tetragonal Pt$_5$InGe [P4/mmm, no. 123] by MACE-MPA-0 (machine-learned potential) => atomic volume 16.6 Å3/atom
cubic ZrRhAgSn [F-43m, no. 216] by r2SCAN => D(E) averaged from about 0.2 eV below to about 0.2 eV above E$_F$ 0.230 states/eV per atom, average electron speed at the Fermi level 2.816 10⁵ m/s, C11 147.2 GPa, C12 152.3 GPa, C44 57.81 GPa
cubic WGaCl$_6$ [F-43m, no. 216] by LDA => atomic volume 24.3 Å3/atom
monoclinic MgVSe$_2$ [C2/m, no. 12] by MS-PBEl => formation enthalpy -1.02 eV atom⁻¹
orthorhombic C$_4$H$_{11}$NO$_2$Te [Pmn2$_1$, no. 31], at 3 GPa by rVV10 (remark: without LO-TO splitting) => highest Γ-point phonon frequency 3275 1/cm
double perovskite Cs$_2$NaYbCl$_6$, -2.4% biaxial strain in the (001) plane by HSE06 (remark: 4f levels left out) => calculated E$_g$^dir 6.802 eV, total energy per atom referenced to zero strain 5.651 meV per atom, mean biaxial stress (tension positive) -1.210 GPa
monoclinic Sr$_2$Cu$_2$ZrSe$_5$ [C2/m, no. 12], +1.5% uniaxial strain along [010] by PBEsol => atomic volume 22.7 Å3/atom
hexagonal HgSe [P6$_3$mc, no. 186], on the lattice of HgS by HSE06 => calculated VBM–CBM gap 0.00 eV; vs measured: unstrained HgSe (F-43m): band gap 0.0 eV (zero-gap material)
tetragonal B$_2$SbAs [P-4m2, no. 115] by HSE06 => atomic volume 15.7 Å3/atom
tetragonal Nd$_2$MnReSn$_2$ [P-4m2, no. 115], at 4.5 GPa by r2SCAN (remark: doubtful: the cell isn't fully relaxed) => atomic volume 23.6 Å3/atom
tetragonal Ga$_5$Al$_2$Sb$_7$ [I-4m2, no. 119], +2.4% uniaxial strain along [001], other dimensions held by r2SCAN => calculated VBM–CBM gap 0.54 eV
orthorhombic Pb$_2$ZrSnO$_6$ [Pmm2, no. 25], +1% biaxial strain in the (001) plane by WC => atomic volume 14.5 Å3/atom
tetragonal CaCoPtSi$_2$ [I-4m2, no. 119] by r2SCAN => formation enthalpy -0.79 eV atom⁻¹
tetragonal UMn$_2$Ge$_2$ [I4/mmm, no. 139], +3.6% biaxial strain in the (001) plane by PBEsol (remark: doubtful) => D(E) averaged from about 0.2 eV below to about 0.2 eV above E$_F$ 1.944 states/eV per atom, spin polarization ratio near the Fermi energy 46.29 %, total energy per atom referenced to zero strain 28.17 meV per atom
trigonal WSeTe [P-3m1, no. 164], C2/m order with 10% unlike pairs by HSE06+D3(BJ) => calculated VBM–CBM gap 1.09 eV
omega-Ti by r2SCAN => unit-cell edge length a 4.571 Å, lattice parameter c 2.825 Å, theoretical density 4.667 g cm⁻³, average nearest-neighbor distance 2.701 Å; vs measured: a = 4.625, c = 2.813 Å (ω); Ti (α, hexagonal close-packed, P63/mmc): density 4.51 g/cm³ (298 K)
rhombohedral AuSbO$_2$ [R-3m, no. 166], -1% biaxial strain in the (0001) plane by r2SCAN => unit-cell edge length a 3.576 Å, theoretical density 8.542 g cm⁻³, smallest first-neighbour distance of antimony 2.317 Å, maximum first-shell Sb–neighbour separation r$_{max}$ 2.317 Å, lattice strain perpendicular to the (0001) planes 0.992 %
InNbO4 [P2/c], -2% biaxial strain in the (001) plane by DD-RSH-CAM => calculated E$_g$^dir 6.120 eV
rhombohedral BaCaBiBr [R-3m, no. 166] by PBEsol => atomic volume 38.2 Å3/atom
monoclinic Pb$_3$Be$_3$S$_2$Se$_4$ [Cm, no. 8], -1.5% uniaxial strain along [010] by HSE06 => calculated VBM–CBM gap 1.58 eV
cubic WPd$_{12}$ [Im-3, no. 204] by rVV10 => D(E) averaged from about 0.4 eV below to about 0.4 eV above E$_F$ 1.120 states/eV per atom
tetragonal Al$_2$S$_3$ [I4$_1$md, no. 109] by PET-OMAD-S (machine-learned potential) => C44 21.65 GPa, VRH Poisson's ratio 0.221, polycrystalline longitudinal sound velocity 5.282 km/s, transverse sound velocity v$_t$ of the polycrystalline aggregate 3.162 km/s, Debye temperature Θ$_D$ from the average sound velocity 363.1 K
hexagonal Cr$_4$MoN$_3$ [P6$_3$/mmc, no. 194] by LAK => D(E) averaged from about 0.4 eV below to about 0.4 eV above E$_F$ 0.460 states/eV per atom, highest spin moment of any atom 2.682 μB
tetragonal La$_2$Sb [I4/mmm, no. 139] by PBEsol => calculated VBM–CBM gap 0.00 eV; vs measured: band gap 0 eV (a metal, no gap)
rhombohedral Be$_3$CdHg$_3$S$_7$ [R3m, no. 160], -1% uniaxial strain along [0001] by SevenNet-0 (machine-learned potential) => total energy per atom referenced to zero strain 0.626 meV per atom, applied uniaxial stress (σ > 0 for tension) -0.945 GPa
orthorhombic Gd$_4$SnPTe$_2$ [Imma, no. 74], C2/m order with 46% unlike pairs by HSE06 (remark: doubtful: it includes the strain energy of another functional's geometry) => formation enthalpy -1.44 eV atom⁻¹
monoclinic AlGaTa$_2$O$_8$ [Cm, no. 8] by MACE-MPA-0 (machine-learned potential) (remark: without LO-TO splitting) => highest Γ-point phonon frequency 880 1/cm
cubic Cr$_2$AgSe$_4$ [Fd-3m, no. 227], spins parallel by BEEF-vdW => highest spin moment of any atom 2.972 μB
tetragonal CaHfPb$_2$O$_6$ [P4mm, no. 99] by SevenNet-l3i5 (machine-learned potential) => lowest zone-center optical phonon frequency (negative if imaginary) -64.45 1/cm
rhombohedral Sb$_3$S$_4$ [R-3m, no. 166] by r2SCAN+rVV10 => lowest zone-center optical phonon frequency (negative if imaginary) 31.99 1/cm
C4H20Cl6Ir2O6 [P-1] by HSE06+D3(BJ) (remark: doubtful) => hole effective mass m$_h$* harmonically averaged over directions 7.704 m_e
MoSi2-type Cr$_2$Al, +0.5% uniaxial strain along [001] by PBEsol => atomic volume 12.2 Å3/atom